Calculated properties

We ran hybrid DFT (HSE06) on a Si vacancy with added 2 H near the interface of nitrided SiO2 on 4H-SiC(11-20) (2.2 Å into the 4H-SiC from interface 1) (remark: one site in one model; a nearby site is lower; a lower state of another sort isn't counted; not checked against measurements) and found that its binding energy (positive if bound) relative to 2 separate atoms of interstitial H 6.8 Å into the 4H-SiC (Fermi level at the CBM of 4H-SiC) is 6.08 eV.